Calculated properties

At the r2SCAN+rVV10 level, Nb1 Te2 (P63/mmc, No. 194) shows a resistivity times mean free path along worst axis of 135 ×10⁻¹⁶ Ω m² and a spin polarisation of current of -22 %.
According to DFT-r2SCAN, Al1 Ni1 Y1 (P-62m, No. 189) has a resistivity times mean free path along worst axis of 17.3 ×10⁻¹⁶ Ω m².
According to DFT-r2SCAN, Co1 Ir3 Ni2 (C2/m, No. 12) has a resistivity times mean free path along worst axis of 7.56 ×10⁻¹⁶ Ω m² and a spin polarisation of current of 21 %.
At the DFT-r2SCAN level, Ge2 La1 Rh3 (Imma, No. 74) shows a resistivity times mean free path along worst axis of 72.3 ×10⁻¹⁶ Ω m².
According to DFT-r2SCAN, Co1 Pd1 (R-3m, No. 166) has a resistivity times mean free path along worst axis of 7.22 ×10⁻¹⁶ Ω m² and a spin polarisation of current of 23 %.
At the DFT-r2SCAN level, Ga3 Si1 Y4 (Pmm2, No. 25) shows a resistivity times mean free path along worst axis of 49.2 ×10⁻¹⁶ Ω m² and a spin polarisation of current of 42 %.
According to DFT-r2SCAN, Tb2Al3Si2 (C2/m) has a resistivity times mean free path along worst axis of 22.8 ×10⁻¹⁶ Ω m².
At the DFT-r2SCAN level, Al1 Ga2 Hf1 (I4/mmm, No. 139) shows a resistivity times mean free path along worst axis of 15.3 ×10⁻¹⁶ Ω m².
According to DFT-r2SCAN, Ni1 Pt2 W1 (Pmmm, No. 47) has a resistivity times mean free path along worst axis of 10.7 ×10⁻¹⁶ Ω m².
According to r2SCAN+rVV10, Er6 Mn1 Te2 (P-62m, No. 189) has a resistivity times mean free path along worst axis of 61.5 ×10⁻¹⁶ Ω m² and a spin polarisation of current of -27 %.
According to r2SCAN+rVV10, Ge3 P1 Se3 Y8 (R-3m, No. 166) has a resistivity times mean free path along worst axis of 45.7 ×10⁻¹⁶ Ω m².
According to DFT-r2SCAN, Ag5 In1 Sr1 (I-4m2, No. 119) has a resistivity times mean free path along worst axis of 18.6 ×10⁻¹⁶ Ω m².
According to DFT-r2SCAN, Ag1 In5 Sr2 (Cmcm, No. 63) has a resistivity times mean free path along worst axis of 44.1 ×10⁻¹⁶ Ω m².
According to DFT-r2SCAN, Pd2 Pt3 Sn2 (C2/m, No. 12) has a resistivity times mean free path along worst axis of 15.8 ×10⁻¹⁶ Ω m².
At the DFT-r2SCAN level, Nb1 Ru2 Sc1 (Pmma, No. 51) shows a resistivity times mean free path along worst axis of 25.3 ×10⁻¹⁶ Ω m².
According to DFT-r2SCAN, Ti2Pd8Zn (C2/m) has a resistivity times mean free path along worst axis of 20.0 ×10⁻¹⁶ Ω m².